one oxygen atom introduced into the amorphous W2C structure (averaged over cells) was studied in r²SCAN (remark: not checked against measurements; an unconverged hop may be higher; a most stable site has a host atom moved to another place, and a lower one may have been missed; a learned potential made the glass), where its ΔZPE of the diffusion activation energy equals -0.01 eV.

Within r²SCAN, a Ga atom (bonded to 4 O; to 5 O without the defect; 2.25 Å from the defect) at an O vacancy (charge +2; the missing O was bonded to 2 In and 2 Ga; nearest metals In at 2.0 Å, Ga at 2.3 Å, Ga at 2.4 Å, In at 2.5 Å and In at 3.5 Å) in amorphous indium gallium oxide with an atomic In:Ga ratio of 1:2 (remark: not checked against measurements; a learned potential made the glass; without the cell's charged background, about 0.2 eV higher per unit of positive charge; with the core hole its sign may differ) is found to have an initial-state Ga 1s core-level shift (CLS) from the mean Ga binding energy in the defect-free film of 0.06 eV and an initial-state Ga 1s core-level binding energy shift relative to the same atom in the defect-free structure of 0.22 eV.

Al(C2H5)3 on Al-terminated Al3Ta(110) with 2.9 preadsorbed N(CH3)2 per nm² (1.4 nm² surface supercell) was studied in rev-vdW-DF2 (remark: this method missed its lab check on clean surfaces; it may split as it lands), where its ΔE_ads (negative for stable adsorption) equals -0.64 eV.

Os migration by the vacancy mechanism in Ti2CN (I41/amd) (an ordered alloy, on Ti's site, paired with a vacancy of Ti) was studied in PBEsol on r2SCAN geometries (remark: the same calculation in r2SCAN missed its lab check; diffusion in real samples may be far faster), where its E_a for diffusion, equilibrium c_v, vs. bulk Ti equals 9.97 eV.

Within HSE06 on r2SCAN geometries, an O atom (bonded to 3 Ga at 1.85 to 1.96 Å) in a-Ga2O3 (melt-quench model no. 5, without defects) (remark: such values missed their lab check; a learned potential made the glass) is found to have a ¹⁷O C_Q of 5.23 MHz.

A C atom (bonded to 2 H, C and Zn) of intact adsorbed ZnEt2 on amorphous HfO2 surface with F at an areal density of 6.7 atoms/nm² (surface coverage 0.84 nm⁻²) was studied in r2SCAN ΔSCF on r2SCAN+rVV10 geometries (remark: not checked against measurements; one small patch, and a learned potential made the glass; the surface is metastable, as it has a lower form; a bond of the surface opens), where its ΔBE(C 1s) relative to C bonded to 2 H, C and Zn in gaseous ZnEt2 equals -0.26 eV, its initial-state C 1s CLS relative to C bonded to 2 H, C and Zn in gas-phase DEZn equals 0.94 eV and its final-state (screening) part of the C 1s shift (relative to C bonded to 2 H, C and Zn in gaseous ZnEt2) equals -1.20 eV.

The Zr_Al–Vac_N center in wurtzite aluminium nitride (P6_3mc, #186) (charge -1, spin 1/2, about Cs symmetry, nucleus: Zr with 4 N at 2.12 to 2.86 Å, part of the defect and with the most spin) was studied in PBEsol on HSE06 geometries (remark: not checked against measurements), where its ⁹¹Zr quadrupole coupling constant C_Q equals -10.4 MHz.

Within HSE06, a complex of substitutional Au and interstitial vanadium in diamond cubic elemental silicon (charge +1, spin 1/2, about C2v symmetry, nucleus: Au with 4 Si at 2.40 to 2.46 Å and 1 V at 2.75 Å, part of the defect, 2.75 Å from the atom with the most spin) (remark: transition-metal guests' couplings missed their lab check; the ground state is unsure; may be spin-contaminated; rough, as it's sensitive to the k-mesh; the orbital term is left out, and may be large) is found to have an isotropic part of the ¹⁹⁷Au hyperfine tensor of 50.1 MHz and a ¹⁹⁷Au hyperfine anisotropy parameter (A_∥ − a_iso)/2 of -11.8 MHz.

The reaction Si-O + CH3OH → Si-OCH3 + H-O of one molecule with one Si-O bond in La2Si2O7 (amorphous) (for the bond with the lowest-energy transition state found) was studied in r2SCAN+rVV10 (remark: barely checked against measurements; a learned potential made the glass; probably about 0.2 eV too low, to judge by coupled cluster on molecules; the search is unsure in glasses with a metal; the molecule may have easier ways to react; includes the molecule's move from another atom, where it may react more easily), where its barrier to reaction from the molecule's energetically most favourable state beside the bond equals 1.02 eV.

A Zn atom (bonded to 4 O; 3.60 Å from the defect) at an O vacancy (charge 0; the missing O was bonded to 4 Zn; nearest metals Zn at 1.3 Å, Zn at 1.7 Å, Zn at 1.8 Å, Zn at 2.9 Å and Zn at 3.5 Å) in amorphous Ga-Zn oxide (Ga:Zn = 1:5) was studied in HSE06 on r2SCAN geometries (remark: such values missed their lab check; a learned potential made the glass), where its ⁶⁷Zn quadrupole coupling constant (C_Q) equals 14.8 MHz.

COOH adsorbed on Mo(321) precovered with 5.4 I per nm² (1.11 nm² cell) was studied in rev-vdW-DF2, where its closest O(ads)–Mo(surf) contact equals 2.14 Å, its closest C(ads)–Mo(surf) contact equals 2.14 Å, its O–C bond distance in the adsorbate equals 1.35 Å and its O–H bond distance in the adsorbate equals 0.98 Å.

a free-standing Hf0.5Zr0.5O2 slab (parent phase: monoclinic P21/c, orientation: (-111), cation layers: 6) (Hf and Zr in alternate planes, with 2 H2O taken up on each face, doped with 1 Ge for Hf per 44 Å² cell, dopants in the outermost cation layer at the face with the higher vacuum level before doping) was studied in r2SCAN+rVV10 (remark: not checked against measurements; includes a lasting rearrangement of the host), where its Ge dopant formation energy with rutile GeO2 as source and monoclinic HfO2 as sink equals 0.483 eV per Ge.

an excess La atom in non-crystalline CaMgSi2O6 (average of the lowest-energy sites of the cells) was studied in PBEsol on r2SCAN geometries (remark: not checked against measurements; a learned potential made the glass), where its (+3/+1) charge transition level above the VBM equals 2.78 eV.

Cd on B's site in Al7BN8 (Cm) (an ordered alloy) was studied in HSE06, where its shortest Cd–N separation, defect charge +1 equals 2.14 Å, its off-centre displacement of the Cd atom at charge +1 equals 0.19 Å, its shortest Cd–N separation, defect charge 0 equals 2.17 Å, its off-centre displacement of the Cd atom at charge 0 equals 0.16 Å, its shortest Cd–N separation, defect charge -1 equals 2.18 Å and its off-centre displacement of the Cd atom at charge -1 equals 0.08 Å.

Vacancy-assisted La migration in Mo3Al (Pm-3n, #223) (Mo-site substitutional–vacancy pair, vacancy also on the Mo site) was studied in r²SCAN (remark: this method missed its lab check), where its extrinsic diffusion activation energy (fixed vacancy concentration) equals 2.32 eV.

Within LAK on r2SCAN geometries, an H atom (neighbours Zn at 1.64 Å (which has 3 O), Zn at 1.70 Å (3 O); nearest O at 2.42 and 2.64 Å) at interstitial H (charge -1; as H on metal; nearest metals Zn at 1.6 Å, Zn at 1.7 Å, Zn at 2.9 Å, Zn at 3.1 Å and Zn at 3.2 Å) in amorphous In-Ga-Zn oxide (In:Ga:Zn = 1:3:6) (remark: such values missed their lab check, which had only other elements; a learned potential made the glass; usually not the lowest form at this charge; includes a lasting rearrangement of the glass; the sign means little, as η is near 1) is found to have a ²H C_Q of 0.047 MHz and an asymmetry parameter η of the electric field gradient tensor of 0.95.